formula & method & remark & result \\
\hline
Ru$_{5}$Si$_{3}$ (100) grown on Ru (0001), coincidence cell 2 & r2SCAN+rVV10 & - & interfacial work of separation 4.90 J/m^2; shortest film–substrate distance 2.35 Å; work function difference (Ru$_{5}$Si$_{3}$ minus Ru) -0.460 eV \\
Fm-3m MgO(100) on Fd-3m Ge(111), fit 2 & r2SCAN+rVV10 & - & interfacial work of separation 0.659 J/m^2; shortest film–substrate distance 1.98 Å; dipole potential step across the interface -1.83 eV \\
P63/mmc Ti(10-11) on I4/mcm AgAuF4(100) & r2SCAN+rVV10 & this method failed a lab check: work of separation & interfacial work of separation 6.54 J/m^2 \\
CdAs$_{2}$ (100) grown on WS$_{2}$ (0001) & r2SCAN+rVV10 & - & interfacial work of separation 0.288 J/m^2; shortest film–substrate distance 2.82 Å; dipole potential step across the interface 0.0791 eV \\
P63/mmc Mg(0001) on Fd-3m NdPt2(111) & r2SCAN+rVV10 & - & interfacial work of separation 2.36 J/m^2; shortest film–substrate distance 2.69 Å; work function difference (Mg minus NdPt$_{2}$) -0.124 eV \\
Pm-3m TiTc(111) on Fm-3m Ag(111) & r2SCAN+rVV10 & - & interfacial work of separation 2.81 J/m^2; shortest film–substrate distance 2.69 Å; work function difference (TiTc minus Ag) -0.261 eV \\
ThNi$_{2}$ (0001) grown on TiN (100) & r2SCAN+rVV10 & - & interfacial work of separation 2.50 J/m^2; shortest film–substrate distance 1.86 Å; work function difference (ThNi$_{2}$ minus TiN) 0.936 eV \\
tetragonal GeO$_{2}$ (110) grown on GaAs (110) & r2SCAN+rVV10 & - & interfacial work of separation 0.666 J/m^2; shortest film–substrate distance 1.90 Å; dipole potential step across the interface 1.90 eV \\
Im-3m Na(110) on P6/mmm La10Si8O3(10-10) & r2SCAN+rVV10 & - & interfacial work of separation 0.839 J/m^2; shortest film–substrate distance 3.08 Å; work function difference (Na minus La$_{10}$Si$_{8}$O$_{3}$) -0.0957 eV \\
KNdS$_{2}$ (10$\bar{1}$4) grown on CdZnTe$_{2}$ (112) [zincblende (110)] & r2SCAN+rVV10 & - & interfacial work of separation 0.412 J/m^2; shortest film–substrate distance 2.62 Å; dipole potential step across the interface -1.08 eV \\
ZnTe (110) grown on InGaAs$_{2}$ (100) [zincblende (110)] & r2SCAN+rVV10 & - & interfacial work of separation 1.18 J/m^2; shortest film–substrate distance 2.40 Å; dipole potential step across the interface -0.103 eV \\
Cmcm TiSi2(001) on P63/mmc MoS2(0001) & r2SCAN+rVV10 & this method failed a lab check: work of separation & interfacial work of separation 0.577 J/m^2 \\
I41/a ZrGeO4(001) on I-42m Zr3GeO8(001) & r2SCAN+rVV10 & - & interfacial work of separation 3.13 J/m^2; shortest film–substrate distance 2.17 Å; dipole potential step across the interface -0.120 eV \\
NdSe (100) grown on Sn (110) & r2SCAN+rVV10 & - & interfacial work of separation 1.23 J/m^2; shortest film–substrate distance 3.18 Å; work function difference (NdSe minus Sn) -1.89 eV \\
ZrTe$_{2}$ (0001) grown on AuSn$_{4}$ (110) & r2SCAN+rVV10 & - & interfacial work of separation 0.452 J/m^2; shortest film–substrate distance 2.97 Å; work function difference (ZrTe$_{2}$ minus AuSn$_{4}$) 0.600 eV \\
YIr$_{2}$ (111) grown on Cu (111), coincidence cell 3 & r2SCAN+rVV10 & - & interfacial work of separation 3.51 J/m^2; shortest film–substrate distance 2.54 Å; work function difference (YIr$_{2}$ minus Cu) -1.25 eV \\
Pnma TiSi(110) on I4/mcm Ba3SiO5(112) & r2SCAN+rVV10 & this method failed a lab check: work of separation & interfacial work of separation 1.08 J/m^2 \\
rhombohedral InSe (0001) grown on Na$_{2}$PtO$_{2}$ (001) & r2SCAN+rVV10 & - & interfacial work of separation 0.336 J/m^2; shortest film–substrate distance 2.94 Å; dipole potential step across the interface 1.33 eV \\
Pm-3m TbMg(100) on Pnma TiSi(110) & r2SCAN+rVV10 & - & interfacial work of separation 2.72 J/m^2; shortest film–substrate distance 2.73 Å; work function difference (TbMg minus TiSi) -1.20 eV \\
Xe (111) grown on hexagonal Si$_{3}$N$_{4}$ (10$\bar{1}$0) & r2SCAN+rVV10 & - & interfacial work of separation 0.222 J/m^2; shortest film–substrate distance 3.62 Å; dipole potential step across the interface -0.233 eV \\
Ag (111) grown on Sb$_{2}$Te$_{3}$ (0001) & r2SCAN+rVV10 & this method failed a lab check: work of separation & interfacial work of separation 0.810 J/m^2 \\
ScAl$_{3}$N$_{4}$ (010) [wurtzite (11-20)] grown on GeS (001) & r2SCAN+rVV10 & - & interfacial work of separation 0.806 J/m^2; shortest film–substrate distance 1.93 Å; dipole potential step across the interface -0.737 eV \\
Bi$_{2}$Se$_{3}$O$_{10}$ (100) grown on Bi$_{2}$Se$_{3}$ (0001) & r2SCAN+rVV10 & - & interfacial work of separation 0.162 J/m^2; shortest film–substrate distance 3.20 Å; dipole potential step across the interface -0.0625 eV \\
GaSb (110) grown on PbS (110), coincidence cell 3 & r2SCAN+rVV10 & - & interfacial work of separation 0.940 J/m^2; shortest film–substrate distance 2.36 Å; dipole potential step across the interface 0.615 eV \\